Relaxed structures from a DFT study of CH3N(C)CH2C(CH3)O adsorbed on Ni(111)

They can include metastable forms and reference structures, such as a clean host or a free molecule. Learned potentials proposed many of the starting structures, and made any amorphous part.

A slab (C5H8NNi64O, net moment 37.6 μB), relaxed in rev-vdW-DF2 with the first 32 atoms held:
79
Lattice="9.8909 0 0 -4.9455 8.5658 0 0 0 22.5" pbc="T T F"
Ni 0 0 6
Ni 2.473 0 6
Ni 4.946 0 6
Ni 7.418 0 6
Ni -1.236 2.141 6
Ni 1.236 2.141 6
Ni 3.709 2.141 6
Ni 6.182 2.141 6
Ni -2.473 4.283 6
Ni 0 4.283 6
Ni 2.473 4.283 6
Ni 4.946 4.283 6
Ni -3.709 6.424 6
Ni -1.236 6.424 6
Ni 1.236 6.424 6
Ni 3.709 6.424 6
Ni 0 1.428 8.019
Ni 2.473 1.428 8.019
Ni 4.946 1.428 8.019
Ni 7.418 1.428 8.019
Ni -1.236 3.569 8.019
Ni 1.236 3.569 8.019
Ni 3.709 3.569 8.019
Ni 6.182 3.569 8.019
Ni -2.473 5.71 8.019
Ni 0 5.71 8.019
Ni 2.473 5.71 8.019
Ni 4.946 5.71 8.019
Ni -3.709 7.852 8.019
Ni -1.236 7.852 8.019
Ni 1.236 7.852 8.019
Ni 3.709 7.852 8.019
Ni 1.241 0.709 10.017
Ni 3.723 0.711 10.02
Ni 6.202 0.705 10.049
Ni 8.652 0.704 10.042
Ni 0.011 2.857 10.026
Ni 2.484 2.853 10.012
Ni 4.951 2.858 10.033
Ni 7.423 2.853 10.026
Ni -1.233 4.994 10.027
Ni 1.237 5.011 10.034
Ni 3.714 5.013 10.029
Ni 6.18 4.992 10.038
Ni -2.467 7.133 10.025
Ni 0.017 7.129 10.044
Ni 2.468 7.129 10.059
Ni 4.936 7.124 10.051
Ni 0.055 0.022 12.001
Ni 4.928 0 12.006
Ni 1.241 2.132 12.017
Ni 3.715 2.112 12.017
Ni 6.192 2.147 12.021
Ni -1.224 2.156 12.022
Ni 2.439 4.243 12.01
Ni -2.464 4.276 12.033
Ni -0.008 4.271 12.031
Ni -3.666 6.428 12.021
Ni -1.242 6.411 12.027
Ni -2.462 8.564 12.021
Ni 7.421 0.022 12.098
Ni 4.978 4.261 12.108
Ni 1.18 6.391 12.203
Ni 3.713 6.44 12.192
C 3.689 4.854 13.244
O 2.85 7.557 13.694
C 1.75 6.806 14.073
H 0.37 8.495 14.232
N 3.378 4.925 14.54
C 0.694 7.613 14.815
H 1.312 4.892 14.997
C 2.154 5.608 14.953
H -0.191 6.999 15.032
H 5.02 3.768 15.086
C 4.105 4.161 15.545
H 1.121 7.988 15.766
H 3.49 3.317 15.906
H 2.334 5.989 15.977
H 4.362 4.81 16.396

A slab (C5H8NNi64O, net moment 37.7 μB), relaxed in rev-vdW-DF2 with the first 32 atoms held:
79
Lattice="9.8909 0 0 -4.9455 8.5658 0 0 0 22.5" pbc="T T F"
Ni 0 0 6
Ni 2.473 0 6
Ni 4.946 0 6
Ni 7.418 0 6
Ni -1.236 2.141 6
Ni 1.236 2.141 6
Ni 3.709 2.141 6
Ni 6.182 2.141 6
Ni -2.473 4.283 6
Ni 0 4.283 6
Ni 2.473 4.283 6
Ni 4.946 4.283 6
Ni -3.709 6.424 6
Ni -1.236 6.424 6
Ni 1.236 6.424 6
Ni 3.709 6.424 6
Ni 0 1.428 8.019
Ni 2.473 1.428 8.019
Ni 4.946 1.428 8.019
Ni 7.418 1.428 8.019
Ni -1.236 3.569 8.019
Ni 1.236 3.569 8.019
Ni 3.709 3.569 8.019
Ni 6.182 3.569 8.019
Ni -2.473 5.71 8.019
Ni 0 5.71 8.019
Ni 2.473 5.71 8.019
Ni 4.946 5.71 8.019
Ni -3.709 7.852 8.019
Ni -1.236 7.852 8.019
Ni 1.236 7.852 8.019
Ni 3.709 7.852 8.019
Ni 1.243 0.698 10.043
Ni 3.697 0.704 10.044
Ni 6.185 0.715 10.022
Ni -0.002 2.849 10.014
Ni 2.48 2.848 10.016
Ni 4.952 2.85 10.023
Ni 7.427 2.847 10.039
Ni -1.238 4.991 10.028
Ni 1.236 4.986 10.031
Ni 3.715 4.991 10.021
Ni -2.476 7.145 10.049
Ni 0.001 7.138 10.023
Ni 2.476 7.138 10.02
Ni 4.955 7.139 10.043
Ni 8.677 0.7 10.065
Ni 6.187 5.014 10.058
Ni 4.949 0.001 12.023
Ni 3.714 2.138 12.023
Ni 6.178 2.135 12.029
Ni 1.262 2.159 12.025
Ni -0.002 4.297 12.029
Ni 2.474 4.272 12.018
Ni 4.932 4.255 12.022
Ni 7.413 4.266 12.022
Ni -1.216 6.407 12.003
Ni 1.229 6.413 12.024
Ni 3.658 6.393 11.998
Ni 2.426 8.543 12.02
Ni 8.625 2.143 12.115
Ni 6.17 6.382 12.102
Ni 2.53 0.015 12.194
Ni 4.919 8.534 12.171
C 0.038 1.61 13.27
O -4.039 7.439 13.697
C -2.947 8.183 14.077
H -1.544 6.514 14.25
N 0.268 1.381 14.565
H 2.35 1.65 14.8
C -1.885 7.396 14.823
C 1.589 0.862 14.917
H -1.01 8.026 15.038
H 8.147 1.589 15.081
H 8.873 0.016 15.546
C 9.047 1.104 15.477
H -2.308 7.025 15.778
H 1.551 0.565 15.981
H -0.613 1.506 16.473

A slab (C5H8NNi64O, net moment 37.6 μB), relaxed in rev-vdW-DF2 with the first 32 atoms held:
79
Lattice="9.8909 0 0 -4.9455 8.5658 0 0 0 22.5" pbc="T T F"
Ni 0 0 6
Ni 2.473 0 6
Ni 4.946 0 6
Ni 7.418 0 6
Ni -1.236 2.141 6
Ni 1.236 2.141 6
Ni 3.709 2.141 6
Ni 6.182 2.141 6
Ni -2.473 4.283 6
Ni 0 4.283 6
Ni 2.473 4.283 6
Ni 4.946 4.283 6
Ni -3.709 6.424 6
Ni -1.236 6.424 6
Ni 1.236 6.424 6
Ni 3.709 6.424 6
Ni 0 1.428 8.019
Ni 2.473 1.428 8.019
Ni 4.946 1.428 8.019
Ni 7.418 1.428 8.019
Ni -1.236 3.569 8.019
Ni 1.236 3.569 8.019
Ni 3.709 3.569 8.019
Ni 6.182 3.569 8.019
Ni -2.473 5.71 8.019
Ni 0 5.71 8.019
Ni 2.473 5.71 8.019
Ni 4.946 5.71 8.019
Ni -3.709 7.852 8.019
Ni -1.236 7.852 8.019
Ni 1.236 7.852 8.019
Ni 3.709 7.852 8.019
Ni 1.24 0.727 10.048
Ni 3.714 0.726 10.044
Ni 6.188 0.709 10.027
Ni 8.66 0.709 10.027
Ni 0.015 2.848 10.044
Ni 4.939 2.842 10.038
Ni 7.418 2.854 10.026
Ni -1.231 4.994 10.018
Ni 1.255 4.989 10.045
Ni 3.699 4.985 10.026
Ni 6.184 4.995 10.016
Ni -2.474 7.141 10.022
Ni 0.004 7.138 10.023
Ni 2.481 7.131 10.035
Ni 4.945 7.13 10.036
Ni 2.488 2.85 10.058
Ni 6.203 2.127 12.029
Ni 8.641 2.133 12.022
Ni -2.458 4.277 12.02
Ni -0.037 4.307 12.002
Ni 5.001 4.261 12.024
Ni -3.681 6.429 12.023
Ni -1.233 6.423 12.021
Ni 1.216 6.448 12.017
Ni -2.457 8.538 12.006
Ni 0.02 8.557 12.026
Ni 2.48 8.561 12.033
Ni 4.945 8.562 12.022
Ni 1.226 2.126 12.101
Ni 3.713 6.449 12.109
Ni 3.769 2.096 12.202
Ni 2.461 4.271 12.151
C 3.895 5.045 13.256
O 1.939 2.929 13.713
C 3.132 2.361 14.085
H 2.39 0.312 14.267
N 3.8 4.743 14.554
C 2.992 1.046 14.832
H 5.066 3.072 14.814
C 4.004 3.343 14.92
H 3.977 0.603 15.035
H 2.972 6.596 15.044
H 1.974 5.186 15.527
C 3.003 5.58 15.454
H 2.472 1.229 15.794
H 3.719 3.238 15.982
H 3.466 5.595 16.451

A slab (C5H8NNi64O, net moment 37.8 μB), relaxed in rev-vdW-DF2 with the first 32 atoms held:
79
Lattice="9.8909 0 0 -4.9455 8.5658 0 0 0 22.5" pbc="T T F"
Ni 0 0 6
Ni 2.473 0 6
Ni 4.946 0 6
Ni 7.418 0 6
Ni -1.236 2.141 6
Ni 1.236 2.141 6
Ni 3.709 2.141 6
Ni 6.182 2.141 6
Ni -2.473 4.283 6
Ni 0 4.283 6
Ni 2.473 4.283 6
Ni 4.946 4.283 6
Ni -3.709 6.424 6
Ni -1.236 6.424 6
Ni 1.236 6.424 6
Ni 3.709 6.424 6
Ni 0 1.428 8.019
Ni 2.473 1.428 8.019
Ni 4.946 1.428 8.019
Ni 7.418 1.428 8.019
Ni -1.236 3.569 8.019
Ni 1.236 3.569 8.019
Ni 3.709 3.569 8.019
Ni 6.182 3.569 8.019
Ni -2.473 5.71 8.019
Ni 0 5.71 8.019
Ni 2.473 5.71 8.019
Ni 4.946 5.71 8.019
Ni -3.709 7.852 8.019
Ni -1.236 7.852 8.019
Ni 1.236 7.852 8.019
Ni 3.709 7.852 8.019
Ni 1.249 0.715 10.022
Ni 0.006 2.845 10.023
Ni 2.483 2.854 10.031
Ni 4.946 2.867 10.044
Ni 7.423 2.851 10.025
Ni -1.232 4.992 10.022
Ni 1.24 4.992 10.037
Ni 3.709 4.996 10.009
Ni 6.175 4.991 10.043
Ni -2.463 7.14 10.014
Ni 0.015 7.136 10.04
Ni 2.456 7.132 10.038
Ni 4.954 7.141 10.006
Ni 3.745 0.705 10.066
Ni 6.19 0.71 10.052
Ni 8.636 0.693 10.067
Ni 0.036 0.029 12.02
Ni 2.482 0.005 12.022
Ni 1.24 2.134 12.029
Ni 3.711 2.124 12.027
Ni -1.23 2.154 12.029
Ni 6.187 2.199 12.016
Ni -0.017 4.249 12.019
Ni 7.413 4.284 12.029
Ni -3.672 6.446 12.002
Ni -1.26 6.414 11.993
Ni 3.748 6.501 11.987
Ni 4.963 0.022 12.12
Ni 7.448 0.025 12.136
Ni 2.448 4.255 12.095
Ni 1.194 6.324 12.125
Ni 4.94 4.304 12.156
C 3.63 5.085 13.214
O 1.317 8.078 13.644
C 1.126 6.754 14.024
H -1.025 7.071 14.202
N 3.526 5.801 14.355
H 5.587 5.697 14.685
C -0.204 6.565 14.743
H -0.453 5.5 14.848
C 2.217 6.138 14.924
C 4.683 5.991 15.233
H 1.787 5.221 15.362
H 4.755 7.05 15.523
H 2.401 6.854 15.745
H -0.151 7.024 15.752
H 4.582 5.367 16.137

A slab (C5H8NNi64O, net moment 37.6 μB), relaxed in rev-vdW-DF2 with the first 32 atoms held:
79
Lattice="9.8909 0 0 -4.9455 8.5658 0 0 0 22.5" pbc="T T F"
Ni 0 0 6
Ni 2.473 0 6
Ni 4.946 0 6
Ni 7.418 0 6
Ni -1.236 2.141 6
Ni 1.236 2.141 6
Ni 3.709 2.141 6
Ni 6.182 2.141 6
Ni -2.473 4.283 6
Ni 0 4.283 6
Ni 2.473 4.283 6
Ni 4.946 4.283 6
Ni -3.709 6.424 6
Ni -1.236 6.424 6
Ni 1.236 6.424 6
Ni 3.709 6.424 6
Ni 0 1.428 8.019
Ni 2.473 1.428 8.019
Ni 4.946 1.428 8.019
Ni 7.418 1.428 8.019
Ni -1.236 3.569 8.019
Ni 1.236 3.569 8.019
Ni 3.709 3.569 8.019
Ni 6.182 3.569 8.019
Ni -2.473 5.71 8.019
Ni 0 5.71 8.019
Ni 2.473 5.71 8.019
Ni 4.946 5.71 8.019
Ni -3.709 7.852 8.019
Ni -1.236 7.852 8.019
Ni 1.236 7.852 8.019
Ni 3.709 7.852 8.019
Ni 1.237 0.71 10.024
Ni 3.71 0.711 10.02
Ni 6.19 0.711 10.02
Ni 8.663 0.711 10.021
Ni 0.009 2.871 10.045
Ni 2.475 2.852 10.016
Ni 4.948 2.859 10.029
Ni 7.429 2.855 10.023
Ni -1.218 4.997 10.049
Ni 1.229 4.998 10.043
Ni 3.714 5 10.016
Ni 6.189 5.001 10.026
Ni 0.005 7.13 10.041
Ni 4.944 7.134 10.037
Ni -2.451 7.126 10.059
Ni 2.459 7.125 10.064
Ni 0.006 0.005 12.029
Ni 2.466 0.026 12.022
Ni 4.956 0.058 11.997
Ni 7.434 0.051 12.02
Ni -1.223 2.138 12.022
Ni 1.244 2.137 12.023
Ni 3.715 2.145 12.017
Ni 6.191 2.152 12.024
Ni 2.489 4.248 12.027
Ni 4.973 4.275 12.029
Ni 7.408 4.276 12.002
Ni -3.709 6.435 12.021
Ni 3.741 6.449 12.118
Ni -1.251 6.459 12.101
Ni 0.002 4.227 12.196
Ni 1.24 6.459 12.164
C 2.629 5.582 13.269
O -0.179 6.204 13.697
C -0.079 4.888 14.078
H -2.225 4.509 14.252
N 2.313 5.508 14.565
H 1.507 3.571 14.804
C -1.291 4.36 14.823
C 1.205 4.624 14.919
H -1.184 3.287 15.036
H 3.485 7.161 15.073
C 2.612 6.626 15.464
H 1.752 7.317 15.51
H -1.398 4.91 15.78
H 0.967 4.806 15.982
H 2.832 6.241 16.47
